{"formula": "zinc-blende GaAs", "sg": "F-43m", "case": "C on As's site next to a vacancy of As, charge -1, spin 1/2, about C1 symmetry, nucleus: Ga with 4 As at 2.45 to 2.46 Å, 4.14 Å from the atom with the most spin", "xc": "PBEsol on HSE06 geometries", "remark": "this charge is never the stable one", "Voronoi spin population of the atom [electrons]": 0.027}
{"formula": "HfO2", "sg": "Pca21", "case": "N on O's site next to Ta on Hf's site, charge +1, spin 1/2, on the O site with 3 Hf at a mean 2.10 Å, about C1 symmetry, nucleus: Hf with 6 O at 2.03 to 2.24 Å and 1 N at 2.26 Å, 2.26 Å from the atom with the most spin", "xc": "DD-PBE0 on HSE06 geometries", "remark": "the electron may be partly the host's own", "Voronoi spin population of the atom [electrons]": -0.006}
{"formula": "wurtzite aluminum nitride", "case": "pair made of a substitutional Ga impurity at the Al site and a substitutional Ti impurity at the Al site, charge 0, spin 1/2, about C1 symmetry, nucleus: Ga with 4 N at 1.93 to 1.96 Å, part of the defect, 3.19 Å from the atom with the most spin", "xc": "PBEsol on HSE06 geometries", "Voronoi spin population of the atom [electrons]": 0.015}
{"formula": "disilicon dinitride oxide", "sg": "Cmc21, #36", "case": "substitutional Mn impurity at the Si site, charge -2, spin 5/2, about C1 symmetry, nucleus: Mn with 1 O at 1.92 Å and 3 N at 1.99 to 2.02 Å, part of the defect and with the most spin", "xc": "r²SCAN on HSE06 geometries", "Voronoi spin population of the atom [electrons]": 4.465}
{"formula": "zinc blende gallium phosphide", "sg": "F-43m, #216", "case": "pair made of a substitutional Mg impurity at the Ga site and a substitutional Zn impurity at the Ga site, charge -1, spin 1/2, about Cs symmetry, nucleus: P with 4 Ga at 2.36 to 2.37 Å, 7.54 Å from the atom with the most spin", "xc": "r²SCAN on HSE06 geometries", "remark": "probably depends on the cell's size", "Voronoi spin population of the atom [electrons]": 0.030}
{"formula": "bixbyite indium oxide", "case": "pair made of a substitutional Mg impurity at the In site and a substitutional N impurity at the O site, charge +1, spin 1/2, on the In site with 6 O at a mean 2.19 Å, about C1 symmetry, nucleus: In with 5 O at 2.12 to 2.24 Å and 1 N at 2.29 Å, 2.29 Å from the atom with the most spin", "xc": "DD-PBE0 on HSE06 geometries", "Voronoi spin population of the atom [electrons]": -0.002}
{"formula": "monoclinic zirconia", "sg": "P21/c, #14", "case": "substitutional Mo impurity at the Zr site, charge 0, spin 1, about C1 symmetry, nucleus: Mo with 7 O at 2.02 to 2.21 Å, part of the defect and with the most spin", "xc": "PBEsol on HSE06 geometries", "Voronoi spin population of the atom [electrons]": 1.504}
{"formula": "boron nitride", "sg": "F-43m, #216", "case": "pair made of a substitutional C impurity at the N site and H at an interstitial site, charge -1, spin 1/2, about Cs symmetry, nucleus: C with 4 B at 1.52 to 1.56 Å, part of the defect, 1.52 Å from the atom with the most spin", "xc": "r²SCAN on HSE06 geometries", "remark": "this charge is never the stable one", "Voronoi spin population of the atom [electrons]": 0.009}